Simulation summary

cubic CaMgAg4 intermetallic (F-43m, No. 216) by r²SCAN → B0 70 GPa
NiO2 (C2/m) by r2SCAN+U+rVV10 → B0 203 GPa